First-principles data

## SnGe2 (001) surface [Imma], 12.0 Å slab, dangling bonds saturated with H
HSE06 hybrid DFT results
electron affinity: 3.82 eV

## lanthanum niobate (010) surface [P2/c], 17.0 Å thick film
r2SCAN meta-GGA results
electron affinity: 3.21 eV

## InAsF6 (11-20) surface [R-3], 11.4 Å thick film
r2SCAN meta-GGA results
electron affinity: 3.78 eV

## vacancy-ordered double perovskite rubidium hexachlorozirconate (111) surface, 17.5 Å thick film
r2SCAN meta-GGA results
electron affinity: 3.17 eV